## intermetallic BaPtGa6 (P4/mmm)
r2SCAN results
mean net atomic charge of Ba from Bader analysis: 1.19 e
mean net atomic charge of Pt from Bader analysis: -1.34 e
mean net atomic charge of Ga from Bader analysis: 0.03 e

## intermetallic LaPdPtIn (P-6m2)
r2SCAN results
unscreened plasma frequency: 4.37 eV
vF,rms: 6.09 ×10⁵ m/s
ρλ: 16.7 ×10⁻¹⁶ Ω m²
ħω_p,min: 2.92 eV
ħω_p (max): 4.94 eV
product of bulk resistivity and mean free path (ρ0λ) along the optimal axis: 13.3 ×10⁻¹⁶ Ω m²

## intermetallic Sc2Au6Zn (P4_2/mnm)
r2SCAN results
mean net atomic charge of Sc from Bader analysis: 1.70 e
mean net atomic charge of Au from Bader analysis: -0.65 e
mean net atomic charge of Zn from Bader analysis: 0.51 e

## Pt2Ba6NBr3 (C2/m)
r²SCAN+rVV10 results
interband imaginary permittivity ε″ at 3 eV: 2.6
interband imaginary permittivity ε″ at 5 eV: 5.4

## RbSb2F7 (P2_1/c), 121Sb Mössbauer spectrum
r²SCAN+rVV10 results
⟨δ⟩ relative to InSb: -6.40 mm/s

## intermetallic NiRhPt6 (P4/mmm)
r2SCAN results
volume-normalized absorption cross section of a small nanosphere in water (400–700 nm): 11 μm²/μm³
volume-normalized absorption cross section of a small nanosphere in water (700–1350 nm): 2.3 μm²/μm³

## silver manganese telluride AgMnTe3 (C2/c)
r²SCAN+rVV10 results
EFG Vzz (Ag): 8.05 ×10²¹ V/m²
electric field gradient asymmetry η at the silver nucleus: 0.99

## C11H8N2 (Cc)
r²SCAN+rVV10 results
ΔEf: 0.00 eV/atom

## intermetallic Mg4Zn3 (P6_3/m)
r2SCAN results
volume per atom: 18.1 Å3/atom

## ordered CaPt2Ga0.5Al1.5 (P-4m2)
r2SCAN results
unscreened plasma frequency: 4.71 eV
vF,rms: 5.58 ×10⁵ m/s
ρλ: 13.4 ×10⁻¹⁶ Ω m²
ħω_p,min: 3.60 eV
ħω_p (max): 5.17 eV
product of bulk resistivity and mean free path (ρ0λ) along the optimal axis: 10.8 ×10⁻¹⁶ Ω m²

## RbBa4P3O (I4/mcm)
r²SCAN+rVV10 results
CBM effective mass: 1.10 mₑ

## C8H7NO4S (P-1)
r²SCAN+rVV10 results
CBM effective mass: 5.60 mₑ

## nickel palladium sulfide Ni2PdS4 (Fd-3m)
r2SCAN results
shear modulus: 33.3 GPa
modulus of elasticity: 91.4 GPa
Poisson's ratio: 0.37
calculated density: 5.23 g/cm^3
bulk modulus (K): 118 GPa
universal elastic anisotropy index: 0.06

## ordered Hf0.5Ti0.5Sb0.5P0.5 (P-3m1)
r2SCAN results
density of states at the Fermi level with spin-orbit coupling: 0.28 per eV per atom

## Rb2Al2P2S9 (Pmn21)
r²SCAN+rVV10 results
ΔEf: -0.98 eV/atom

## As3SI7 (Cm)
r²SCAN+rVV10 results
average Bader volume of As: 18.7 Å^3
average Bader volume of S: 29.9 Å^3
average Bader volume of I: 42.6 Å^3